the study of a defect (r2SCAN, against HSE06's band edges) run on Y₂Ba₂O₅ (C2/m), Mn incorporated on the Y sublattice finished: ΔE_f of the defect at midgap under optimal growth conditions for its formation = 1.79 eV
the study of a defect (r2SCAN, against HSE06's band edges) run on orthorhombic GaZn2O2N (Cmc21), Ag_{i} finished: ΔE_f of the defect at midgap under optimal growth conditions for its formation = 3.90 eV, ΔE_f of the interstitial (E_F at mid-gap, μ of the pure element) = 3.71 eV